Calculated properties

KO4Tl2V (space group Pmn21, orthorhombic) by r2SCAN+rVV10 => mean atoms-in-molecules (AIM) charge on K 0.85 e, mean atoms-in-molecules (AIM) charge on Tl 0.71 e, mean atoms-in-molecules (AIM) charge on V 2.23 e, mean atoms-in-molecules (AIM) charge on O -1.13 e
YScCF2 (space group P3m1) by r2SCAN shifted to the HSE06 gap => refractive index perpendicular to the c axis at 589 nm 3.12, index of refraction along c at a wavelength of 589 nm 2.52
TiCrFe (space group Amm2) by r2SCAN => Bader volume averaged over Ti sites 10.5 Å^3, Bader volume averaged over Cr sites 13.9 Å^3, Bader volume averaged over Fe sites 15.0 Å^3
K4Se2SnTe2 (space group Pnma, orthorhombic) by r2SCAN+rVV10 => mean energy of the filled tellurium 5s states measured from the valence band edge -9.75 eV, number of electrons in occupied 5p states per Te atom 4.9, mean energy of the filled tellurium 5p states measured from the valence band edge -0.93 eV, number of electrons in occupied 4p states per Se atom 4.9, mean energy of the filled selenium 4p states measured from the valence band edge -1.19 eV
Ba2CeAcSe4 (space group P2/m) by r2SCAN+rVV10 => net spin moment 0.00 μB per atom
Cs2O7Pu2 (space group C2/m, monoclinic) by r2SCAN => electron density-of-states effective mass 9.8 m_0, effective density of states for electrons at T = 300 K 7.7e+20 per cm³, spacing of the two lowest conduction bands in the spin channel of the CBM 0.17 eV, energy separation to the opposite-spin conduction band minimum 0.60 eV, effective mass (holes) 2.4 m_0, density of states effective mass of holes 2.3 m_0
YGa2Al (space group P4/mmm) by r2SCAN => formation energy per atom -0.50 eV atom⁻¹
perovskite-type CdO3V by r2SCAN+U => electron effective mass along [100] 0.66 m_0, electron effective mass along c 1.2 m_0, electron effective mass along [010] 9.4 m_0